Computed values

crystal & case & theory & Wiberg bond order from Zn to the ligand's sulfuryl O & Zn–OH2 Wiberg bond index \\
\hline
aqueous [Zn(CH3O3S)(H2O)5]⁺ & octahedral, singlet, ligand bound by 1 sulfuryl O; ligand, in any protonation state: methanesulfonate & ωB97M-V/SMD//B3LYP-D4 with no outer waters & 0.12 & 0.11 \\